Simulation summary

Q: What does HSE06 on r2SCAN+rVV10 geometries give for Co-doped antipolar orthorhombic Pbca ZrO2 with 9.38% Co on the cation sites and 4.69% charge-compensating O vacancies on the O sites (stress-free, one quasi-random Zr29Co3O61 cell) (remark: not checked against measurements)?
A: The offset of the highest occupied level from that of the polar Pca2_1 phase, aligned at the anions is -0.06 eV and the E_CBM − E_CBM(polar Pca21 phase), aligned at the anions is -0.15 eV.

Q: What does HSE06 on r2SCAN+rVV10 geometries give for Cr-doped antipolar orthorhombic Pbca Hf0.5Zr0.5O2 with 6.25% Cr on the cation sites and 1.56% charge-compensating O vacancies on the O sites (stress-free, one quasi-random Hf15Zr15Cr2O63 cell) (remark: not checked against measurements)?
A: The offset of the highest occupied level from that of the polar Pca2_1 phase, aligned at the anions is 0.25 eV and the E_CBM − E_CBM(polar Pca21 phase), aligned at the anions is 0.26 eV.

Task: estimate the HSE06 on r2SCAN+rVV10 geometries result for 12.5 cat% Si-doped t-ZrO2 (P42/nmc) with dopants filling, one after another, neighboring cation layers normal to the polar-phase a axis (stress-free, Zr28Si4O64 cell) (remark: not checked against measurements; the tetragonal cell is distorted, and is tetragonal only on average).
Answer: offset of the highest occupied level from that of the polar Pca2_1 phase, aligned at the anions -0.16 eV and E_CBM − E_CBM(polar Pca21 phase), aligned at the anions 0.23 eV

Q: What does HSE06 on r2SCAN+rVV10 geometries give for Mg-doped m-Hf0.5Zr0.5O2 (P21/c), 3.12 cat% Mg, with 1.56% compensating O vacancies (stress-free, one quasi-random Zr16Hf15MgO63 cell) (remark: not checked against measurements)?
A: The offset of the highest occupied level from that of the polar Pca2_1 phase, aligned at the anions is 0.02 eV and the E_CBM − E_CBM(polar Pca21 phase), aligned at the anions is 0.15 eV.

Q: What does HSE06 on r2SCAN+rVV10 geometries give for antipolar orthorhombic (Pbca) ZrO2 with Y on 3.12% of the cation sites and Ta on 3.12% of the cation sites (stress-free, one quasi-random Zr30YTaO64 cell) (remark: not checked against measurements)?
A: The offset of the highest occupied level from that of the polar Pca2_1 phase, aligned at the anions is -0.13 eV and the E_CBM − E_CBM(polar Pca21 phase), aligned at the anions is -0.12 eV.

Q: What does HSE06 on r2SCAN+rVV10 geometries give for Gd/Si co-doped HfO2 (6.25/3.12 cat.%, antipolar o-phase, Pbca) with 1.56% of its O sites vacant for charge balance (stress-free, one quasi-random Hf29Gd2SiO63 cell) (remark: not checked against measurements; 4f levels left out)?
A: The offset of the highest occupied level from that of the polar Pca2_1 phase, aligned at the anions is -0.12 eV and the E_CBM − E_CBM(polar Pca21 phase), aligned at the anions is 0.15 eV.

Q: What does HSE06 on r2SCAN+rVV10 geometries give for P42/nmc-phase ZrO2 whose cation sites are 12.5% La and whose anion sites are 6.25% F (stress-free, one quasi-random Zr28La4O60F4 cell) (remark: not checked against measurements; the tetragonal cell is distorted, and is tetragonal only on average)?
A: The offset of the highest occupied level from that of the polar Pca2_1 phase, aligned at the anions is -0.04 eV and the E_CBM − E_CBM(polar Pca21 phase), aligned at the anions is 0.10 eV.

Q: What does HSE06 on r2SCAN+rVV10 geometries give for monoclinic (P21/c) ZrO2 with Y on 3.12% of the cation sites, Sc on 3.12% of the cation sites and compensating vacancies on 1.56% of the O sites (stress-free, one quasi-random Zr30YScO63 cell) (remark: not checked against measurements)?
A: The offset of the highest occupied level from that of the polar Pca2_1 phase, aligned at the anions is -0.02 eV and the E_CBM − E_CBM(polar Pca21 phase), aligned at the anions is 0.15 eV.

Q: What does HSE06 on r2SCAN+rVV10 geometries give for dual cation-doped m-Hf0.5Zr0.5O2 (P21/c) with La on 3.12% and Al on 3.12% of cation sites and charge-compensating vacancies on 1.56% of O sites (stress-free, one quasi-random Hf15Zr15LaAlO63 cell) (remark: not checked against measurements)?
A: The offset of the highest occupied level from that of the polar Pca2_1 phase, aligned at the anions is 0.05 eV and the E_CBM − E_CBM(polar Pca21 phase), aligned at the anions is -0.05 eV.

Task: estimate the HSE06 on r2SCAN+rVV10 geometries result for monoclinic P21/c Hf0.5Zr0.5O2 doped with 18.8% Ge on the cation sites (stress-free, one quasi-random Hf13Zr13Ge6O64 cell) (remark: not checked against measurements; the polar phase is strongly distorted; the monoclinic phase is strongly distorted).
Answer: offset of the highest occupied level from that of the polar Pca2_1 phase, aligned at the anions 0.04 eV and E_CBM − E_CBM(polar Pca21 phase), aligned at the anions 0.03 eV

Task: estimate the HSE06 on r2SCAN+rVV10 geometries result for Lu/Nb co-doped orthorhombic Pbcn HfO2 with 3.12% Lu and 3.12% Nb on the cation sites (stress-free, one quasi-random Hf30LuNbO64 cell) (remark: not checked against measurements).
Answer: offset of the highest occupied level from that of the polar Pca2_1 phase, aligned at the anions -0.37 eV and E_CBM − E_CBM(polar Pca21 phase), aligned at the anions 0.21 eV

Task: estimate the HSE06 on r2SCAN+rVV10 geometries result for La,Gd-codoped t-ZrO2 (P42/nmc) with 3.12% La and 3.12% Gd on the cation sublattice and 1.56% of O sites vacant for charge compensation (stress-free, one quasi-random Zr30LaGdO63 cell) (remark: not checked against measurements; 4f levels left out).
Answer: offset of the highest occupied level from that of the polar Pca2_1 phase, aligned at the anions -0.10 eV and E_CBM − E_CBM(polar Pca21 phase), aligned at the anions 0.66 eV

Task: estimate the HSE06 on r2SCAN+rVV10 geometries result for La/Mo co-doped tetragonal HfO2 (P42/nmc) with 12.5% La and 6.25% Mo on the cation sites (stress-free, one quasi-random Hf26La4Mo2O64 cell) (remark: not checked against measurements; the tetragonal cell is distorted, and is tetragonal only on average).
Answer: offset of the highest occupied level from that of the polar Pca2_1 phase, aligned at the anions -0.07 eV and E_CBM − E_CBM(polar Pca21 phase), aligned at the anions 0.50 eV

Q: What does HSE06 on r2SCAN+rVV10 geometries give for P42/nmc-phase Hf0.5Zr0.5O2 whose cation sites are 6.25% V and whose anion sites are 3.12% N (stress-free, one quasi-random Hf15Zr15V2O62N2 cell) (remark: not checked against measurements)?
A: The offset of the highest occupied level from that of the polar Pca2_1 phase, aligned at the anions is 0.00 eV and the E_CBM − E_CBM(polar Pca21 phase), aligned at the anions is 0.37 eV.

Q: What does HSE06 on r2SCAN+rVV10 geometries give for monoclinic (P21/c) Hf0.5Zr0.5O2 with Ce on 12.5% of the cation sites (stress-free, one quasi-random Hf14Zr14Ce4O64 cell) (remark: not checked against measurements)?
A: The offset of the highest occupied level from that of the polar Pca2_1 phase, aligned at the anions is -0.01 eV and the E_CBM − E_CBM(polar Pca21 phase), aligned at the anions is 0.07 eV.

Q: What does HSE06 on r2SCAN+rVV10 geometries give for tetragonal (P42/nmc) HfO2 with Gd on 6.25% of the cation sites, Ce on 3.12% of the cation sites and compensating vacancies on 1.56% of the O sites (stress-free, one quasi-random Hf29Gd2CeO63 cell) (remark: not checked against measurements; 4f levels left out)?
A: The offset of the highest occupied level from that of the polar Pca2_1 phase, aligned at the anions is -0.10 eV and the E_CBM − E_CBM(polar Pca21 phase), aligned at the anions is 0.27 eV.